Task: estimate the HSE06 on r2SCAN geometries result for an O atom (bonded to 2 Ga and 1 Zn; 3.41 Å from the defect) at an O vacancy holding one H (charge -1; as H on metal; the missing O was bonded to 1 In and 3 Zn; nearest metals In at 1.6 Å, In at 1.8 Å, Zn at 2.0 Å, Zn at 3.6 Å and In at 3.9 Å) in amorphous InGaZnO$_4$ quenched at 270 K/ps (remark: such values missed their lab check; a learned potential made the glass; metals trap two of the electrons, and in HSE06 such forms are almost never as stable as charge +1; includes a lasting rearrangement of the glass).
Answer: quadrupole coupling C_Q of ¹⁷O 5.75 MHz